In₂Te₃ in Imm2, no. 44, p-type transport
functional: r2SCAN with spin–orbit coupling
remark: The undoped crystal's own electrons and holes change the coefficient by 10 μV/K or more up to 10¹⁸ per cm³ at 600 K and up to 10¹⁹ at 900 K, and the second set's often at heavier doping and lower temperature too. Those values, of which some even have their sign reversed, hang on the gap, and on giving electrons and holes the same relaxation time. r2SCAN usually makes a gap too narrow. HSE06 gives these bands a gap of 0.86 eV
thermopower at 600 K for a doping level of 1e+18 cm⁻³: 553 μV/K
thermopower at 600 K for a doping level of 1e+19 cm⁻³: 399 μV/K
thermopower at 600 K for a doping level of 1e+20 cm⁻³: 205 μV/K
thermopower at 600 K for a doping level of 1e+21 cm⁻³: 47 μV/K

saltonseaite (K₃NaMnCl₆) in R3̄c, no. 167
functional: r2SCAN+U+rVV10
frequency of the highest phonon mode: 258 1/cm
maximum longitudinal phonon frequency at the Gamma point: 258 1/cm
mean vibrational frequency: 138 1/cm
TD derived from the average phonon frequency: 265 K
largest phonon band gap: 0 1/cm
vibrational zero-point energy: 25.7 meV atom⁻¹

EuGe2-type CaSi₂ in P3̄m1, no. 164
functional: r2SCAN with spin–orbit coupling
remark: The undoped crystal's own electrons and holes change the coefficient by 10 μV/K or more up to 10²¹ per cm³ at 300 K, up to 10²¹ at 600 K and up to 10²¹ at 900 K, and the second set's often at heavier doping and lower temperature too. Those values, of which some even have their sign reversed, hang on the overlap, and on giving electrons and holes the same relaxation time. r2SCAN can close a real gap
thermopower S (undoped, a direction, 300 K): -15 μV/K
thermopower S (undoped, a direction, 600 K): -30 μV/K
thermopower S (undoped, a direction, 900 K): -43 μV/K
thermoelectric power of the undoped crystal parallel to the c axis at room temperature: 6 μV/K
thermoelectric power of the undoped crystal parallel to the c axis at 600 K: 7 μV/K
thermoelectric power of the undoped crystal parallel to the c axis at 900 K: 12 μV/K

Rb2LiVO4 in Cmc21
functional: DFT-r2SCAN
remark: signs depend on the cell's orientation
piezoelectric tensor component e15: -0.02 C/m²
piezoelectric tensor component e24: 0.00 C/m²
piezoelectric tensor component e31: 0.00 C/m²
piezoelectric tensor component e32: -0.01 C/m²
piezoelectric tensor component e33: 0.12 C/m²